DFT results

Q: What does PBEsol give for an α-In2Se3-type monolayer of Al2S2Se (S-Al-S-Al-Se from the bottom) (the polar form is the one with its fourfold metal below, uniform polarization reversal at fixed lattice) (remark: not checked against measurements)?
A: The switching barrier (from the polar form) is 128.85 meV per 5-atom cell and the switching barrier (back from the reversed form) is 71.94 meV per 5-atom cell.

Q: What does PBEsol give for an α-In2Se3-type monolayer of In2SeTe2 (Te-In-Se-In-Te from the bottom) (uniform polarization reversal at fixed lattice) (remark: not checked against measurements; the gap closes away from the polar form, so it's sensitive to the k-mesh)?
A: The switching barrier is 113.42 meV per 5-atom cell.